Computed values

Crystal  Case  Functional  Remark  Thermochemical threshold energy at 0 K [eV]
gas-phase dissociative ionization e⁻ + BMe2(OtBu) → BMe(OtBu)⁺ + CH3 + 2 e⁻  -  ωB97M-V//ωB97X-D3(BJ)  not checked against measurements  9.43
the gas-phase dissociative electron attachment e⁻ + MoCl5(SMe2) → MoCl4(SMe2) + Cl⁻  -  ωB97M-V//ωB97X-D3(BJ)  not checked against measurements  -2.05
I⁻ + CClI⁺ ion-pair channel of gas-phase CClI₂ under electron impact  -  PBE0-D3(BJ)//ωB97X-D3(BJ)  not checked against measurements  7.44
dissociative electron attachment to gas-phase CrCl₄ yielding CrCl₃⁻ + Cl  -  CCSD(T)//ωB97X-D3(BJ)  not checked against measurements; a large triples correction  -1.13
gas-phase CO⁺ formation via e⁻ + MnH(CO)₃ → MnH(CO)₂ + CO⁺ + 2e⁻  -  r2SCAN-D4//ωB97X-D3(BJ)  not checked against measurements; a ground state's spin is unsure  15.46
dissociative electron attachment to gas-phase VOCl₂ yielding VOCl⁻ + Cl  -  r2SCAN-D4//ωB97X-D3(BJ)  not checked against measurements  2.56
the gas-phase ion-pair formation e⁻ + Si(NMe2)3(OMe) → Si(NMe2)2(OMe)⁺ + NMe2⁻ + e⁻  -  r2SCAN-D4//ωB97X-D3(BJ)  not checked against measurements  8.91
the gas-phase dissociative electron attachment e⁻ + MeN=CH2 → H2CN⁻ + CH3  parent molecule: N-methylmethanimine  ωB97M-V//ωB97X-D3(BJ)  not checked against measurements  2.58
gas-phase dissociative electron attachment e⁻ + SnCl3(OMe) → SnCl3⁻ + OCH3  -  PBE0-D3(BJ)//ωB97X-D3(BJ)  not checked against measurements  -1.17
gas-phase dissociative electron attachment e⁻ + BMe2(O2CH) → BMe(O2CH) + CH3⁻  -  PBE0-D3(BJ)//ωB97X-D3(BJ)  not checked against measurements  3.38
the gas-phase dissociative ionization e⁻ + Fe(CO)3(NCMe) → Fe(CO)2(NCMe)⁺ + CO + 2 e⁻  NCMe: acetonitrile  ωB97M-V//ωB97X-D3(BJ)  not checked against measurements; far from the other functionals  6.81
gas-phase dissociative ionization e⁻ + MoMeF4 → MoF4⁺ + CH3 + 2 e⁻  -  PBE0-D3(BJ)//ωB97X-D3(BJ)  not checked against measurements  11.30
gas-phase dissociative ionization e⁻ + YEtCl2 → YEtCl + Cl⁺ + 2 e⁻  -  B2GP-PLYP-D3(BJ)//ωB97X-D3(BJ)  not checked against measurements  18.37
gas-phase electron-impact dissociative ionization e + IrH₂Cl → IrH₂⁺ + Cl + 2e  -  B2GP-PLYP-D3(BJ)//ωB97X-D3(BJ)  not checked against measurements  12.21
gas-phase ion-pair formation e⁻ + Ta(NtBu)F3 → TaF3⁻ + NtBu⁺ (rearranged) + e⁻  -  r2SCAN-D4//ωB97X-D3(BJ)  not checked against measurements  11.07
the gas-phase ion-pair formation e⁻ + Si2HCl5 → SiHCl2SiCl2⁺ + Cl⁻ + e⁻  parent molecule: pentachlorodisilane  CCSD(T)//ωB97X-D3(BJ)  not checked against measurements  8.55
the gas-phase dissociative electron attachment e⁻ + CoMe(CO)4 → Co(CO)4 + CH3⁻  -  ωB97M-V//ωB97X-D3(BJ)  not checked against measurements; the double hybrid and the other functionals disagree  1.55
dissociative electron capture by gaseous MoOBr₂ to give MoOBr + Br⁻  -  r2SCAN-D4//ωB97X-D3(BJ)  not checked against measurements  0.55
dissociative (e, 2e) ionisation of an isolated Sr(allyl) molecule into a singly charged strontium cation and neutral allyl  -  CCSD(T)//ωB97X-D3(BJ)  not checked against measurements  7.18
the gas-phase dissociative ionization e⁻ + PO(OMe)2 → P(OMe)2⁺ + O + 2 e⁻  -  PBE0-D3(BJ)//ωB97X-D3(BJ)  not checked against measurements  11.90
gas-phase ion-pair formation e⁻ + Cp → C5H4⁺ (SMILES [C]1C=CC=C1) + H⁻ + e⁻  parent molecule: cyclopentadienyl radical  ωB97M-V//ωB97X-D3(BJ)  not checked against measurements  12.65
gas-phase dissociative ionization e⁻ + Se(iPr)2 → Se(iPr)⁺ + iPr + 2 e⁻  -  r2SCAN-D4//ωB97X-D3(BJ)  not checked against measurements  10.78
the gas-phase dissociative ionization e⁻ + As(O)H2 → AsH2⁺ + O + 2 e⁻  -  PBE0-D3(BJ)//ωB97X-D3(BJ)  not checked against measurements  12.80
Hf(NH₂)(g) + e⁻ → Hf(g) + NH₂⁻(g)  -  PBE0-D3(BJ)//ωB97X-D3(BJ)  not checked against measurements; an atom's spin-orbit lowering may be too small  3.83